| Compound | Symmetry | Theory | Remark | Enthalpy of mixing ΔH$_{mix}$ from the Cmcm end members Si$_{2}$Se and Si$_{2}$S [meV per atom] |
|---|---|---|---|---|
| triclinic ordered Si$_{2}$Se$_{0.5}$S$_{0.5}$ | P$\bar{1}$, #2 | DFT-r2SCAN | doubtful: it includes the strain energy of another functional's geometry | -2.072 |